Simulation summary

## CuTaO3 (R-3c)
MACE-MPA-0 (machine-learned potential) results
average volume per atom: 11.4 Å³ per atom

## Ga₂Al₂PAs₂Sb (No. 8), 2/2 SL
r²SCAN results
directionally averaged hole effective mass (harmonic mean): 0.197 m0

## MoTe2, sheet
PET-OMat-S (machine-learned potential) results
remark: doubtful: it includes the strain energy of another functional's geometry
enthalpy of formation: -0.28 eV/atom

## InAlScYN₄ (No. 8), 1/1 SL
r²SCAN results
directionally averaged hole effective mass (harmonic mean): 0.682 m0